{"formula": "Zn₂Rh₄FeV", "sg": "P4/mmm, No. 123", "xc": "r²SCAN", "number of electrons in occupied 3d states per V atom": 3.8, "band center ε_3d − EF of occupied V states [eV]": -2.93, "number of electrons in occupied 3d states per Fe atom": 6.4, "band center ε_3d − EF of occupied Fe states [eV]": -4.12, "number of electrons in occupied 4d states per Rh atom": 8.5, "band center ε_4d − EF of occupied Rh states [eV]": -3.12}
{"formula": "Re₃FeLa₅O₁₆", "sg": "P1̄, No. 2", "xc": "r²SCAN+U", "number of electrons in occupied 5d states per La atom": 1.1, "centre of gravity of the occupied La 5d states with respect to the top of the valence band [eV]": -4.99, "number of electrons in occupied 4f states per La atom": 0.2, "centre of gravity of the occupied La 4f states with respect to the top of the valence band [eV]": -3.93, "number of electrons in occupied 3d states per Fe atom": 6.1, "centre of gravity of the occupied Fe 3d states with respect to the top of the valence band [eV]": -4.04}
{"formula": "ThRb₂I₄Cl₂", "sg": "C2/m, No. 12", "xc": "r²SCAN+rVV10", "number of electrons in occupied 4p states per Rb atom": 6.0, "centre of gravity of the occupied Rb 4p states with respect to the top of the valence band [eV]": -9.90, "number of electrons in occupied 6d states per Th atom": 2.2, "number of electrons in occupied 5f states per Th atom": 0.6, "centre of gravity of the occupied Th 5f states with respect to the top of the valence band [eV]": -1.20, "number of electrons in occupied 5p states per I atom": 5.4}
{"formula": "Co₂La₂Ge₂N", "sg": "C2/m, No. 12", "xc": "r²SCAN", "number of electrons in occupied 5d states per La atom": 2.0, "band center ε_5d − EF of occupied La states [eV]": -2.67, "number of electrons in occupied 4f states per La atom": 0.2, "band center ε_4f − EF of occupied La states [eV]": -1.94, "number of electrons in occupied 3d states per Co atom": 7.7, "band center ε_3d − EF of occupied Co states [eV]": -2.23}
{"formula": "Ti2Nb4Al3C3", "sg": "C2/c", "xc": "r²SCAN", "number of electrons in occupied 2p states per C atom": 3.2, "band center ε_2p − EF of occupied C states [eV]": -4.26}
{"formula": "KInCl3", "sg": "P-3", "xc": "r²SCAN+rVV10", "number of electrons in occupied 3p states per K atom": 6.0, "centre of gravity of the occupied K 3p states with respect to the top of the valence band [eV]": -11.90, "number of electrons in occupied 5s states per In atom": 1.0, "centre of gravity of the occupied In 5s states with respect to the top of the valence band [eV]": -4.54, "number of electrons in occupied 5p states per In atom": 1.4, "number of electrons in occupied 3p states per Cl atom": 5.5}
{"formula": "Cs₄Th₂P₆S₁₈", "sg": "P1̄, No. 2", "xc": "r²SCAN+rVV10", "number of electrons in occupied 3p states per S atom": 4.6, "centre of gravity of the occupied S 3p states with respect to the top of the valence band [eV]": -2.12}
{"formula": "Al₃Au₄AgCa₂", "sg": "P4̄m2, No. 115", "xc": "r²SCAN", "number of electrons in occupied 4d states per Ag atom": 9.8, "band center ε_4d − EF of occupied Ag states [eV]": -4.89, "number of electrons in occupied 5d states per Au atom": 9.7, "band center ε_5d − EF of occupied Au states [eV]": -5.31, "number of electrons in occupied 3p states per Al atom": 2.6, "band center ε_3p − EF of occupied Al states [eV]": -3.15}
{"formula": "GaPO₂S₂", "sg": "C2, No. 5", "xc": "r²SCAN", "number of electrons in occupied 2p states per O atom": 4.9, "centre of gravity of the occupied O 2p states with respect to the top of the valence band [eV]": -4.32, "number of electrons in occupied 3p states per S atom": 4.5, "centre of gravity of the occupied S 3p states with respect to the top of the valence band [eV]": -2.23}
{"formula": "Tutton salt K₂Co(SeO₄)₂·6H₂O", "xc": "r²SCAN+U", "number of electrons in occupied 3p states per K atom": 6.0, "centre of gravity of the occupied K 3p states with respect to the top of the valence band [eV]": -11.76, "number of electrons in occupied 3d states per Co atom": 7.2, "centre of gravity of the occupied Co 3d states with respect to the top of the valence band [eV]": -1.90, "number of electrons in occupied 1s states per H atom": 0.4, "centre of gravity of the occupied H 1s states with respect to the top of the valence band [eV]": -7.48}
{"formula": "Ga₂Ir₄MnCr", "sg": "P4/mmm, No. 123", "xc": "r²SCAN", "number of electrons in occupied 4s states per Ga atom": 1.2, "band center ε_4s − EF of occupied Ga states [eV]": -8.12, "number of electrons in occupied 4p states per Ga atom": 2.4, "band center ε_4p − EF of occupied Ga states [eV]": -4.89}
{"formula": "HfPtLi₄O₆", "sg": "C2, No. 5", "xc": "r²SCAN", "number of electrons in occupied 5d states per Pt atom": 7.7, "centre of gravity of the occupied Pt 5d states with respect to the top of the valence band [eV]": -3.68, "number of electrons in occupied 5d states per Hf atom": 1.8, "centre of gravity of the occupied Hf 5d states with respect to the top of the valence band [eV]": -4.03, "number of electrons in occupied 2p states per O atom": 5.1, "centre of gravity of the occupied O 2p states with respect to the top of the valence band [eV]": -2.95}
{"formula": "CuPdY", "sg": "P6̄m2, No. 187", "xc": "r²SCAN", "number of electrons in occupied 4d states per Y atom": 2.0, "band center ε_4d − EF of occupied Y states [eV]": -2.65, "number of electrons in occupied 4d states per Pd atom": 9.4, "band center ε_4d − EF of occupied Pd states [eV]": -3.37, "number of electrons in occupied 3d states per Cu atom": 9.7, "band center ε_3d − EF of occupied Cu states [eV]": -3.02}
{"formula": "NbSe₄", "sg": "P4/mcc, No. 124", "xc": "r²SCAN", "number of electrons in occupied 4d states per Nb atom": 4.1, "band center ε_4d − EF of occupied Nb states [eV]": -3.43, "number of electrons in occupied 4p states per Se atom": 4.2, "band center ε_4p − EF of occupied Se states [eV]": -3.71}
{"formula": "CuLa₃O₆", "sg": "P2/m, No. 10", "xc": "r²SCAN", "number of electrons in occupied 2p states per O atom": 4.8, "centre of gravity of the occupied O 2p states with respect to the top of the valence band [eV]": -1.71}
{"formula": "Ba5GeO4Br6", "sg": "C2/c", "xc": "r²SCAN+rVV10", "number of electrons in occupied 2p states per O atom": 5.2, "centre of gravity of the occupied O 2p states with respect to the top of the valence band [eV]": -1.30, "number of electrons in occupied 4p states per Br atom": 5.8, "centre of gravity of the occupied Br 4p states with respect to the top of the valence band [eV]": -1.28}
{"formula": "Ru₄LaB₄", "sg": "P4₂/n, No. 86", "xc": "r²SCAN", "number of electrons in occupied 5d states per La atom": 2.0, "band center ε_5d − EF of occupied La states [eV]": -2.85, "number of electrons in occupied 4f states per La atom": 0.2, "band center ε_4f − EF of occupied La states [eV]": -1.86, "number of electrons in occupied 4d states per Ru atom": 7.1, "band center ε_4d − EF of occupied Ru states [eV]": -2.95}
{"formula": "Bi₂Ba₆P", "sg": "P2₁/c, No. 14", "xc": "r²SCAN+rVV10", "number of electrons in occupied 3p states per P atom": 5.0, "band center ε_3p − EF of occupied P states [eV]": -2.06}
{"formula": "AlRb₆Sb₃", "sg": "P2₁/m, No. 11", "xc": "r²SCAN+rVV10", "number of electrons in occupied 4p states per Rb atom": 6.0, "centre of gravity of the occupied Rb 4p states with respect to the top of the valence band [eV]": -12.44, "number of electrons in occupied 3p states per Al atom": 2.1, "number of electrons in occupied 5s states per Sb atom": 1.7, "centre of gravity of the occupied Sb 5s states with respect to the top of the valence band [eV]": -8.23, "number of electrons in occupied 5p states per Sb atom": 4.5}
{"formula": "ThPd₃Cs₂S₆", "sg": "Fmmm, No. 69", "xc": "r²SCAN+rVV10", "number of electrons in occupied 5p states per Cs atom": 6.0, "centre of gravity of the occupied Cs 5p states with respect to the top of the valence band [eV]": -7.75, "number of electrons in occupied 4d states per Pd atom": 8.9, "centre of gravity of the occupied Pd 4d states with respect to the top of the valence band [eV]": -2.46, "number of electrons in occupied 6d states per Th atom": 2.4, "number of electrons in occupied 5f states per Th atom": 0.6}
{"formula": "OsYNa₂O₆", "sg": "P2₁/c, No. 14", "xc": "r²SCAN", "number of electrons in occupied 4d states per Y atom": 1.3, "band center ε_4d − EF of occupied Y states [eV]": -4.01, "number of electrons in occupied 5d states per Os atom": 4.8, "band center ε_5d − EF of occupied Os states [eV]": -6.46, "number of electrons in occupied 2p states per O atom": 4.9, "band center ε_2p − EF of occupied O states [eV]": -3.60}
{"formula": "Pu₃MnLi₄Se₈", "sg": "R3̄m, No. 166", "xc": "r²SCAN", "number of electrons in occupied 3d states per Mn atom": 5.3, "band center ε_3d − EF of occupied Mn states [eV]": -3.26, "number of electrons in occupied 6d states per Pu atom": 2.2, "number of electrons in occupied 5f states per Pu atom": 5.2, "band center ε_5f − EF of occupied Pu states [eV]": -1.27, "number of electrons in occupied 4p states per Se atom": 4.7}
{"formula": "In₄CoSr", "sg": "Cmcm, No. 63", "xc": "r²SCAN", "number of electrons in occupied 3d states per Co atom": 7.9, "band center ε_3d − EF of occupied Co states [eV]": -1.83, "number of electrons in occupied 5s states per In atom": 1.2, "band center ε_5s − EF of occupied In states [eV]": -5.27, "number of electrons in occupied 5p states per In atom": 2.2, "band center ε_5p − EF of occupied In states [eV]": -2.76}
{"formula": "Ga₂ZnSrGe", "sg": "Imm2, No. 44", "xc": "r²SCAN", "number of electrons in occupied 4s states per Ge atom": 1.4, "band center ε_4s − EF of occupied Ge states [eV]": -8.97, "number of electrons in occupied 4p states per Ge atom": 3.4, "band center ε_4p − EF of occupied Ge states [eV]": -3.22}
{"formula": "CrMo₂V₃", "sg": "Cmmm, No. 65", "xc": "r²SCAN", "number of electrons in occupied 3d states per V atom": 3.9, "band center ε_3d − EF of occupied V states [eV]": -1.61, "number of electrons in occupied 4d states per Mo atom": 5.4, "band center ε_4d − EF of occupied Mo states [eV]": -2.18, "number of electrons in occupied 3d states per Cr atom": 5.1, "band center ε_3d − EF of occupied Cr states [eV]": -1.67}
{"formula": "Fe7Ir", "sg": "Im-3m", "xc": "r²SCAN", "number of electrons in occupied 3d states per Fe atom": 6.7, "band center ε_3d − EF of occupied Fe states [eV]": -2.47, "number of electrons in occupied 5d states per Ir atom": 8.1, "band center ε_5d − EF of occupied Ir states [eV]": -3.43}
{"formula": "C₁₂H₂₈N₄O₂P₂", "sg": "P1̄, No. 2", "xc": "r²SCAN+rVV10", "number of electrons in occupied 2p states per O atom": 5.0, "centre of gravity of the occupied O 2p states with respect to the top of the valence band [eV]": -2.50, "number of electrons in occupied 2p states per N atom": 3.5, "centre of gravity of the occupied N 2p states with respect to the top of the valence band [eV]": -3.93}
{"formula": "CrWO4", "sg": "P21/c", "xc": "r²SCAN+U", "number of electrons in occupied 3d states per Cr atom": 4.0, "centre of gravity of the occupied Cr 3d states with respect to the top of the valence band [eV]": -2.81, "number of electrons in occupied 5d states per W atom": 3.2, "centre of gravity of the occupied W 5d states with respect to the top of the valence band [eV]": -4.99, "number of electrons in occupied 2p states per O atom": 4.9, "centre of gravity of the occupied O 2p states with respect to the top of the valence band [eV]": -4.47}
{"formula": "FeCaBaF₇", "sg": "P2₁/c, No. 14", "xc": "r²SCAN+U", "number of electrons in occupied 5p states per Ba atom": 6.0, "centre of gravity of the occupied Ba 5p states with respect to the top of the valence band [eV]": -8.76, "number of electrons in occupied 3d states per Fe atom": 5.5, "centre of gravity of the occupied Fe 3d states with respect to the top of the valence band [eV]": -5.00, "number of electrons in occupied 2p states per F atom": 5.8, "centre of gravity of the occupied F 2p states with respect to the top of the valence band [eV]": -1.87}
{"formula": "SnAgSr₂", "sg": "P4/mmm, No. 123", "xc": "r²SCAN", "number of electrons in occupied 4d states per Ag atom": 9.9, "band center ε_4d − EF of occupied Ag states [eV]": -4.62, "number of electrons in occupied 5s states per Sn atom": 1.7, "band center ε_5s − EF of occupied Sn states [eV]": -6.85, "number of electrons in occupied 5p states per Sn atom": 3.9, "band center ε_5p − EF of occupied Sn states [eV]": -1.34}
{"formula": "KNi₃P₃O₁₁", "sg": "P2₁/c, No. 14", "xc": "r²SCAN+U", "number of electrons in occupied 3p states per K atom": 6.0, "centre of gravity of the occupied K 3p states with respect to the top of the valence band [eV]": -11.05, "number of electrons in occupied 3d states per Ni atom": 8.2, "centre of gravity of the occupied Ni 3d states with respect to the top of the valence band [eV]": -2.45, "number of electrons in occupied 3p states per P atom": 1.1, "centre of gravity of the occupied P 3p states with respect to the top of the valence band [eV]": -5.54}
{"formula": "Rh₂Sr₈P", "sg": "C2/m, No. 12", "xc": "r²SCAN", "number of electrons in occupied 4d states per Rh atom": 9.1, "band center ε_4d − EF of occupied Rh states [eV]": -1.49, "number of electrons in occupied 3p states per P atom": 4.9, "band center ε_3p − EF of occupied P states [eV]": -2.19}